crystal, symmetry, system, method, remark, result
Cu9Ga2Zn, P4/mmm, -, LDA, -, mean density of states in a window of roughly ±0.4 eV centred on EF 0.261 states/eV per atom
CuPd8, I4/mmm, -, WC, -, calculated energy gap 0.00 eV
Fe4Ge3Si3, C222, +0.75% uniaxial strain parallel to [001], PBEsol, doubtful: the gap is so narrow that the bands may be crossed or inverted, calculated minimum direct energy gap 0.135 eV
IrCoSi, P4/nmm, -, HSE06, -, mean density of states in a window of roughly ±0.2 eV centred on EF 0.397 states/eV per atom
GaLuO3, Imma, -, r2SCAN, -, bulk elastic modulus 172 GPa
Fe6NiPt5, Immm, "biaxial ε∥ = -1%, (100) plane", r2SCAN, -, volume 13.4 Å3/atom
Au2Al2C3, R3m, -, r2SCAN, -, mean density of states in a window of roughly ±0.2 eV centred on EF 0.393 states/eV per atom
BaCa2NP, P4/mmm, external pressure of 4.5 GPa, HSE06, -, calculated minimum direct energy gap 0.431 eV